First-principles data

We ran HSE06 on hexagonal PbCuSc in P63mc and found that its volume is 20.1 Å³/atom.
When CS2 in R-3c (at 1 GPa) is calculated with PET-OMat-S+D3(BJ) (machine-learned potential), the volume is 23.4 Å³/atom.